Crystal, Space group, Case, Functional, Energy of substitution [eV]
Ge5HfN8, I-4, "Sb_Ge center (site 2 of 2), on 1 of 10 sublattice sites", PET-OMat-S (machine-learned potential), 1.99